Simulation summary

PET-MAD-S 1.6+D3(BJ) (machine-learned potential) predicts that Cs2MgI4 (P21/m) (remark: without LO-TO splitting) has a highest zone-center phonon frequency of 282 cm-1. GGA-PBEsol predicts that NiPtCuAl₃ (No. 25) (P = 2.5 GPa) has a volume of 16 Å³/atom. GGA-PBEsol predicts that ScTa3 (Fm-3m) has a bulk modulus of 157 GPa. SevenNet-l3i5 (machine-learned potential) predicts that CrIr4 (I4/m) has a shear modulus (Hill average) of 131.9 GPa, a Young's modulus (Hill average) of 349.9 GPa, an elastic constant C11 of 478.9 GPa, an elastic constant C12 of 238.1 GPa, an elastic constant C13 of 293.1 GPa and an elastic constant C33 of 413.1 GPa. LDA (VWN) gives Rb₂CaMgAs₂ (No. 115) a mean electron effective mass of 0.14 m_e. GGA-PBEsol gives TiNb2Ge2 (P4/mbm) (on the lattice of TiNb2Si2) a density of states within about 0.2 eV of the Fermi level of 0.316 states/eV per atom. AM05 gives La2PdAs2 (P63/mmc) (at 1 GPa) a reflectance at 589 nm of 40.09 %, a refractive index at 589 nm of 3.550, an extinction coefficient at 589 nm of 1.732, a refractive index at 193 nm of 1.606 and an extinction coefficient at 193 nm of 2.241. TM predicts that CsGdO2 (P63/mmc) has a largest spin moment on one atom of 6.746 μB. HISS predicts that B2 PdAl ([111] axis strained uniaxially by -1%) has a density of states within about 0.2 eV of the Fermi level of 0.243 states/eV per atom, a mean Fermi velocity of 13.43 10⁵ m/s, an energy relative to the unstrained cell of 0.711 meV/atom and a uniaxial stress, positive in tension of -1.675 GPa. HSE06 hybrid DFT predicts that LiLa2OsO6 (P21/c) has a calculated band gap of 2.0 eV. HSE06 hybrid DFT predicts that Ca2FePbO6 (I4/m) (remark: not the ground state) has a density of states within about 0.2 eV of the Fermi level of 0.065 states/eV per atom, a spin polarisation near the Fermi level of 84.39 % and a largest spin moment on one atom of 3.444 μB. HSE06 hybrid DFT predicts that thoreaulite (Ta₂SnO₆) (P = 5 GPa) has a longest distance from Ta to its first shell of neighbours of 2.123 Å and a change in volume of -3.861 %. rev-vdW-DF2 gives Hf₃ZrSe₃Te₅ (No. 156) a density of states within about 0.4 eV of the Fermi level of 0.274 states/eV per atom. HSE06 hybrid DFT gives AsS2 (P-3m1) a calculated band gap of 0.0 eV. HSE06 hybrid DFT gives BeMn2Se2Te (P3m1) (remark: not the ground state) a calculated band gap of 2.0 eV. PET-OMAD-S (machine-learned potential) predicts that Mg₂Sn₂S₃Se (No. 166) has a volume of 21 Å³/atom. rVV10 gives C₆H₅FN₂ (No. 2) (P = 6 GPa) (remark: doubtful: this method may have relaxed the cell to another structure than the given one) a mean electron effective mass of 4.26 m_e. GGA-PBEsol gives FeRuGa (No. 11) a net magnetic moment of 0.7 μB/atom. DFT-LDA predicts that Co₃Ni (No. 123) (remark: without LO-TO splitting) has a highest zone-center phonon frequency of 273 cm-1. r2SCAN+D3(BJ) predicts that PtNb2S6 (C2/m) (+1.2% biaxial strain in the (001) plane) has a lattice constant a of 11.98 Å, a lattice constant b of 3.311 Å, a lattice constant c of 9.916 Å, a density of 5.395 g/cm³, a mean distance to the nearest neighbour of 2.399 Å and a shortest distance from Nb to its first shell of neighbours of 2.485 Å. r2SCAN meta-GGA gives InSb (Cmcm) (+2% biaxial strain in the (100) plane) (remark: doubtful) an energy relative to the unstrained cell of 5.672 meV/atom. HISS predicts that Ca₂YSe₃ (No. 164) (lattice parameters set to Ca₂YS₃ values) has a density of states within about 0.2 eV of the Fermi level of 0.183 states/eV per atom, a shear modulus (Hill average) of 54.81 GPa, a Young's modulus (Hill average) of 139.5 GPa, an elastic constant C11 of 172.5 GPa, an elastic constant C12 of 54.87 GPa and an elastic constant C13 of 79.42 GPa. PBE+U predicts that Co₃ZnMn₈O₁₆ (No. 115) has a largest spin moment on one atom of 3.870 μB. TPSS predicts that Mg₂Pb₅S₅Se₂ (No. 8) has a median energy of the optical transitions of 3.442 eV.